Computed values

According to r²SCAN, La6Pb3O2 (I4/mmm) (remark: without LO-TO splitting) has a highest optical phonon frequency at Γ of 280 cm^-1.

At the Stillinger-Weber (force field) level, Cd4Hg2SSe5 (P3m1, no. 156) (remark: without LO-TO splitting) shows a highest optical phonon frequency at Γ of 352 cm^-1.

According to GGA-PBEsol, ordered Cs0.2K0.8H (C2/m, no. 12) (-1% (001) biaxial strain) (remark: without LO-TO splitting) has a highest optical phonon frequency at Γ of 756 cm^-1.

According to GGA-PBEsol, the W-Pt-Ni compound WPt2Ni (I4/mmm, no. 139) (remark: without LO-TO splitting) has a highest optical phonon frequency at Γ of 212 cm^-1.

According to LDA, CrB-type scandium monosilicide (uniaxial strain ε = -3% along [010]) (remark: without LO-TO splitting) has a highest optical phonon frequency at Γ of 421 cm^-1.

At the r²SCAN level, zinc-blende magnesium selenide (F-43m, no. 216) (remark: without LO-TO splitting) shows a highest optical phonon frequency at Γ of 273 cm^-1.

According to r²SCAN, Mg7S2Se3Te2 (R3m) (+2% biaxial strain in the (0001) plane, other dimensions held) (remark: without LO-TO splitting) has a highest optical phonon frequency at Γ of 377 cm^-1.

According to HISS, cubic Laves phase NbCr2 (+1.5% (001) biaxial strain) (remark: without LO-TO splitting) has a highest optical phonon frequency at Γ of 469 cm^-1.